crystal & symmetry & case & theory & surface energy [J/m2] \\
\hline
HoNiSi₂ & Cmcm & (110) face, no spin & r2SCAN meta-GGA & 1.6 \\
cubic trilithium bismuthide & Fm3̄m & (110) face & r2SCAN+rVV10 & 0.6 \\
Ba₄O₉Ta₂ & P321 & (101̄0) face & r2SCAN meta-GGA & 1.0 \\
Ga2GeSe & I-42d & (211) surface & r2SCAN+rVV10 & 0.8 \\